TaNbN2 (P-3m1), neutral Ta vacancy, 36-atom cell by PBEsol -> density of states within about 0.4 eV of the Fermi level 0.335 states/eV per atom
Rh5In6 (Immm, #71), lead incorporated on the indium sublattice (12-fold site), 16.7% Pb substitution by SCAN -> density of states within about 0.4 eV of the Fermi level 0.446 states/eV per atom
ScTe (Fm-3m, #225) by r2SCAN -> density of states within about 0.4 eV of the Fermi level 0.811 states/eV per atom
NiAs-type AlAs (P63/mmc), Bi substituting for Al, 12.5% Bi by SCAN -> density of states within about 0.4 eV of the Fermi level 0.198 states/eV per atom
Zr5Al2Sn (Fmmm, #69) by HSE06 -> density of states within about 0.4 eV of the Fermi level 0.879 states/eV per atom
Zr8C2SO (C2/m, #12) by LDA -> density of states within about 0.4 eV of the Fermi level 0.776 states/eV per atom
Nb14WZn (P4/mmm, #123), neutral tungsten-on-niobium antisite (site 2 of 5), supercell size: 32 atoms by PBEsol -> density of states within about 0.4 eV of the Fermi level 1.026 states/eV per atom
Pt2Pd7 (P-31m, #162), neutral palladium monovacancy (next to 10 Pd and 2 Pt), supercell size: 27 atoms by HSE06 -> density of states within about 0.4 eV of the Fermi level 1.177 states/eV per atom
Mn3PtN (P-4m2, #115), neutral platinum-on-manganese antisite (site 2 of 2), supercell size: 40 atoms by PBEsol -> density of states within about 0.4 eV of the Fermi level 0.774 states/eV per atom, spin polarisation near the Fermi level -3.25 %, net spin moment of the cell 2.834 μB, largest spin moment on one atom 2.638 μB
Sc2CuAl (P4/mmm, #123), zirconium incorporated on the scandium sublattice, 12.5% Zr substitution by LAK -> density of states within about 0.4 eV of the Fermi level 0.630 states/eV per atom
Y2Pt2Pd4B (I4/mmm, #139) by PBEsol -> density of states within about 0.4 eV of the Fermi level 0.364 states/eV per atom
Co2Ni3PtCu8 (C2) by r2SCAN -> density of states within about 0.4 eV of the Fermi level 0.700 states/eV per atom, spin polarisation near the Fermi level -48.58 %, largest spin moment on one atom 2.012 μB
Co4NiSi10 (I4/mmm, #139), manganese incorporated on the cobalt sublattice (site 1 of 2), 25% Mn substitution by r2SCAN -> density of states within about 0.4 eV of the Fermi level 0.256 states/eV per atom, spin polarisation near the Fermi level -9.30 %, net spin moment of the cell 2.528 μB, largest spin moment on one atom 2.645 μB
NbRhSi (Pnma), neutral Nb-on-Rh antisite, 24-atom cell by optB88-vdW -> density of states within about 0.4 eV of the Fermi level 0.533 states/eV per atom
Hf3Zn3N (Fd-3m), Y substituting for Hf, 1 in 12 by r2SCAN (remark: doubtful: the average over energy may be far from the value at the Fermi level itself, and can even change the other way) -> density of states within about 0.4 eV of the Fermi level 0.537 states/eV per atom
V3Cr5 (P4/mmm, #123), neutral chromium monovacancy (next to 9 Cr and 5 V), supercell size: 32 atoms by MS-PBEl -> density of states within about 0.4 eV of the Fermi level 0.839 states/eV per atom
D019 MoIr3, rhodium incorporated on the molybdenum sublattice, on 1 of 6 sublattice sites by LDA -> density of states within about 0.4 eV of the Fermi level 0.778 states/eV per atom
Co3Cu3S8 (R-3m, #166) by r2SCAN -> density of states within about 0.4 eV of the Fermi level 0.513 states/eV per atom
zeta phase FeZn13 by BEEF-vdW -> density of states within about 0.4 eV of the Fermi level 0.288 states/eV per atom
RhAu7 (Fm-3m, #225) by PBEsol -> density of states within about 0.4 eV of the Fermi level 0.580 states/eV per atom
ScAs (P63/mmc, #194) by GAM -> density of states within about 0.4 eV of the Fermi level 0.209 states/eV per atom
HfNb2Mo3 (P4/mmm, #123), tantalum incorporated on the niobium sublattice, on 1 of 8 sublattice sites by PBEsol -> density of states within about 0.4 eV of the Fermi level 1.007 states/eV per atom
Fe3Co2Pd4Ni3 (Pmm2, #25), neutral palladium monovacancy (site 2 of 4), supercell size: 48 atoms by N12 -> density of states within about 0.4 eV of the Fermi level 0.943 states/eV per atom, spin polarisation near the Fermi level -63.72 %, net spin moment of the cell 59.68 μB, largest spin moment on one atom 2.949 μB
SrPt5Sb (P-1, #2), neutral antimony-on-platinum antisite (site 2 of 5), supercell size: 42 atoms by PBEsol -> density of states within about 0.4 eV of the Fermi level 0.591 states/eV per atom
CoNi (P-3m1, #164), neutral nickel-on-cobalt antisite, supercell size: 36 atoms by PBEsol -> density of states within about 0.4 eV of the Fermi level 1.096 states/eV per atom, spin polarisation near the Fermi level -63.82 %, net spin moment of the cell 40.1 μB, largest spin moment on one atom 1.690 μB
LuCo3B2 (P6/mmm, #191), scandium incorporated on the lutetium sublattice, on 1 of 6 sublattice sites by PBEsol -> density of states within about 0.4 eV of the Fermi level 0.626 states/eV per atom
CaC6 (P63/mmc, #194), neutral carbon monovacancy, supercell size: 42 atoms by HSE06 -> density of states within about 0.4 eV of the Fermi level 0.166 states/eV per atom
Pt9CuSn2 (P4/mmm, #123), gold incorporated on the platinum sublattice (site 4 of 4), on 1 of 18 sublattice sites by LDA -> density of states within about 0.4 eV of the Fermi level 0.725 states/eV per atom
Sc3AlO (Pm-3m, #221) by BEEF-vdW -> density of states within about 0.4 eV of the Fermi level 0.680 states/eV per atom
CaPt7Sb2P2 (I4/mmm, #139), lead incorporated on the antimony sublattice, on 1 of 4 sublattice sites by HSE06 -> density of states within about 0.4 eV of the Fermi level 0.296 states/eV per atom
Nb2V3Fe (R-3m) by HSE06 -> density of states within about 0.4 eV of the Fermi level 0.521 states/eV per atom
HfZr3CN3 (P4mm, #99), neutral zirconium monovacancy (next to 4 C and 2 N), supercell size: 32 atoms by HSE06 -> density of states within about 0.4 eV of the Fermi level 0.170 states/eV per atom